Crystal; Space group; Case; Theory; Remark; Result
barium zinc sulfide BaZn3S4; P2; -; r²SCAN; -; computed band gap 3.13 eV
Pd7Bi8 intermetallic; P-3m1; (10-10) slab, slab: large; r²SCAN; -; "adsorption energy of H by r2SCAN -0.05 eV; adsorption energy of CO by r2SCAN -0.90 eV; adsorption energy of H less that of CO by r2SCAN 0.85 eV"
ZnY2SbBr; R-3m; -; r²SCAN; -; computed band gap 0.00 eV
CdMg3Sc4Sb4Te4; P4/mmm; -; r2SCAN+rVV10; -; formation energy -0.93 eV/atom
double perovskite Ca3TeO6; -; -; r2SCAN+rVV10; -; formation energy -2.70 eV/atom
RhSbTe; Pnma; -; r²SCAN; -; magnetic moment 0.00 μB/atom
yttrium actinium vanadium nitride YAc2V2N6; I4/mmm; -; r²SCAN; -; "surface energy of the lowest termination of the easiest face 0.64 J/m²; work function of the lowest termination of the easiest face 1.26 eV"
magnesium mercury titanium oxide Mg6Hg2Ti4O7; P-3m1; (0001) slab; r²SCAN; on (0001), next to Hg and Ti; energy of H2's fragments side by side in r2SCAN 0.02 eV
Al6FeGe4S12; I-43m; -; HSE; -; "computed least direct gap 1.80 eV; computed band gap with spin-orbit coupling 1.68 eV"
Ag2GeO3; P212121; -; r²SCAN; -; "density 6.50 g/cm³; energy above competing phases 15 meV/atom; cohesive energy 4.00 eV/atom"
Heusler SnPd2Ho; -; -; r²SCAN; -; "density 10.89 g/cm³; energy above competing phases 9 meV/atom; states at Fermi level 0.45 per eV per atom"
protactinium oxide Pa3O; Immm; (051) slab; r²SCAN; -; surface energy 1.50 J/m2
Li8Ti12B32F; P-6m2; -; r²SCAN; -; magnetic moment 0.00 μB/atom
Ba2PdPt intermetallic; P21/m; -; r²SCAN; -; "density 7.97 g/cm³; energy above competing phases 19 meV/atom; cohesive energy 4.19 eV/atom; states at Fermi level 0.13 per eV per atom"
Nowotny–Juza MgLiAs; -; -; DD-r2SCANH with spin-orbit coupling; -; excess of the least direct gap over the band gap by DD-r2SCANH 0.69 eV
Ta5W17GeBi; I4mm; -; r²SCAN; -; volume 17.1 Å³/atom